[LAK on r²SCAN geometries] a-InZnO (In:Zn = 1:3), Zn atom (bonded to 4 O; 2.48 Å from the defect) at interstitial H (charge -1; as a hydroxyl; nearest metals Zn at 2.3 Å, Zn at 2.4 Å, Zn at 2.5 Å, Zn at 2.5 Å and Zn at 2.5 Å) (remark: such values missed their lab check; a learned potential made the glass; it may ionize in a larger cell; metals trap two of the electrons, and in HSE06 such forms are almost never as stable as charge +1): ⁶⁷Zn C_Q = 18.5 MHz
[HSE] As on Ga's site near the interface of pseudomorphic In0.5Ga0.5As on InP(001), 5.2 Å into the In0.5Ga0.5As from interface 1, at a site bonded to 4 As (remark: one site in one model): net spin moment of the cell at charge +1 = 1 μB, closest-neighbor bond length of the As atom, to another As, charge state +1 = 2.535 Å, Q(As) from IAO analysis, charge state +1 = 0.25 e, largest Hirshfeld atomic magnetic moment, on As, in charge state +1 = 0.17 μB
[r²SCAN-D4/SMD//B3LYP-D4] aqueous cleavage of the Si-C bond of SiF3-C≡CH (a cluster model of a low-k film, as made or after a plasma) by water, +3 explicit H2O, pure H2O, associative (remark: this method missed its lab check; in ωB97M-V/SMD it lies below a neighboring minimum, so is no barrier from that side): Gibbs free energy change from the isolated reactants to the second transition state (hydrogen transfer) at 25 °C = -4.9 kJ mol⁻¹
[PBEsol ΔSCF on r²SCAN+rVV10 geometries] uncovered (0001) face of cobalt, C atom (bonded to 3 H and C) of intact adsorbed BuNH2, coverage 1.19 × 10¹⁴ cm⁻² (remark: its lab check passed, but had no case like this; the hole is probably overscreened in this small cell): C 1s BE (vs. E_F, one-point calibration to experiment) = 284.71 eV
[HSE] rhombohedral LAO [R-3c], missing aluminum atom (v_Al), N↑ − N↓ equivalent to 1 μB at q = 0 and 0 μB at q = -1 (remark: the same atoms are lower as another defect; one charge is never the lowest (negative U); such values missed their lab check): effective mode energy in charge state 0, one-dimensional 0/-1 configuration coordinate = 21 meV, lattice relaxation energy in charge state -1, starting from the relaxed structure of charge state 0 = 1.59 eV, HR factor, q = -1, starting at the q = 0 geometry = 49, effective mode energy in charge state -1, one-dimensional 0/-1 configuration coordinate = 28 meV, full width at half maximum of the emission band at 0 K for electron capture at charge 0 = 0.51 eV
[B2GP-PLYP-D3(BJ)//ωB97X-D3(BJ)] the gas-phase dissociative ionization e⁻ + Sc(OH)(OiPr)2 → Sc(OiPr)2⁺ + OH + 2 e⁻ (remark: not checked against measurements): thermochemical threshold at 0 K = 10.94 eV
[r²SCAN+rVV10] Nb2O5 (amorphous), reaction Nb-O + CH3OH → Nb-OCH3 + H-O of one molecule with one Nb-O bond, product state for one 2.05 Å Nb–O bond chosen for a low-energy transition state, attacked Nb bonded to 6 O, leaving O bonded to 2 Nb with a bond angle of 135° (remark: a learned potential made the glass; the attacked bond doesn't fully break): Nb(attacked)–O(leaving) distance = 2.25 Å, Nb–O_mol distance at the attacked Nb = 1.95 Å, distance between the O of the molecule and the transferred H = 2.23 Å, distance d(O–H) between the leaving and transferred atoms = 0.97 Å
[rev-vdW-DF2] clean Ti(0001) single-crystal surface, ordered monolayer of the amine C18H39N (R-NH2 → RNH2*, R = octadecyl), molecular coverage 5.39 nm⁻², 2 per periodic cell (remark: this kind of calculation missed its lab check; r2SCAN+rVV10's magnetism here may be an artefact; without spin, though the layer may be magnetic): coating thickness t (highest atom of the surface before coating to highest atom of the monolayer, H ignored) = 24.3 Å
[r²SCAN+rVV10] t-Hf0.5Zr0.5O2 (101) slab in vacuum (P42/nmc, 5 cation layers), Miller indices referred to a 3.6 × 3.6 × 5.2 Å cell, alternating Hf and Zr planes, 3 H2O adsorbed per 45 Å² cell on each surface (remark: not checked against measurements; it may have no barrier to the lower form; sensitive to the arrangement of H; only metastable): magnitude of the vacuum-level offset between the two faces = 0.07 eV
[harmonic transition-state theory on r²SCAN+rVV10//rev-vdW-DF2] dissociation of adsorbed Ni(CO)4 into adsorbed Ni(CO)3 and CO on the Ni/Si-terminated NiSi(111) surface bearing 5.2 Cl atoms per nm², 1.16 nm² of surface per periodic cell (remark: the same calculation in rev-vdW-DF2 missed its lab check on clean surfaces' barriers; the barrier may be far too high, as the path may not begin at the reactant's lowest pose; the layer rearranges into a higher form than its reference, and a lower one may exist; the search may have missed a lower arrangement of the layer; the barrier may be far too high, as the top wasn't joined to the reactant; no saddle, as the path falls straight to the products; may be too fast, as any rise to the separated fragments isn't counted): decadic logarithm of the reactive sticking coefficient at 300 °C in the absence of blocking by the layer = -9.2
[binary-encounter-Bethe (BEB) theory on G0W0 levels//ωB97X-D3(BJ)] gaseous InFBr2, name: dibromofluoroindium (remark: not checked against measurements): electron energy at the ionization cross section maximum = 75 eV
[r²SCAN] β-Ga2O3 [C2/m], Fe on Ga's site next to S on O's site, in its lowest form at each charge (remark: the supercell may bias an open shell's anisotropy; not checked against measurements): change in formation energy per unit tensile biaxial strain in the (001) plane for charge state -1 with the Fermi level at the valence band maximum = -180 meV/%, strain sensitivity of the charged-state formation energy at the VBM, q = -1, uniaxial tensile stress along [100], signed per unit tensile strain = -16 meV/%
[DD-r²SCAN] rock salt magnesia, titanium substitutional on magnesium (Ti_Mg), N↑ − N↓ equivalent to 0 μB at q = +2 and 1 μB at q = +1: mass-weighted structural difference ΔQ = (Σ m_i ΔR_i²)^½ between charge states +2 and +1 = 1.18 amu^½ Å, maximum ionic displacement between the +2 and +1 charge states = 0.12 Å
[HSE06 ΔSCF] SiO2 on the polar planes of SiC (4H polytype, model 4), added F atom (bonded to 1 C at 1.39 Å; 0.4 Å into the amorphous SiO2 from the interface at the Si face (0001) of 4H-SiC) at a regular C-C bond with added 2 F (charge 0; 0.4 Å into the 4H-SiC from the interface at the Si face (0001) of 4H-SiC) in a stack (remark: atoms' shifts narrowly missed their lab check; one small model of the interface; a bond of the stack has broken; the named bond stays whole, and another breaks): F 1s BE (vs. 4H-SiC VBM, calibrated to one measured line) = 683.78 eV
[DD-PBE0 on HSE06 geometries] m-zirconium dioxide, aluminum substitutional on zirconium next to a missing oxygen atom (Al_Zr–v_O), charge 0, spin 1/2, on the O site with 3 Zr at a mean 2.09 Å, about C1 symmetry, nucleus: Zr with 7 O at 2.07 to 2.29 Å, 3.4 Å from the atom with the most spin: N↑ − N↓ in the atom's Voronoi cell = 0.008 electrons
[RPBE] fluorite CoSi2 Σ11 (113)[1-10] STGB containing Sn substituted for Co, segregant areal density 1.07 nm^-2 (remark: not checked against measurements): ΔE_seg, most stable site, referenced to the like site in bulk CoSi2 (negative for binding) = -0.77 eV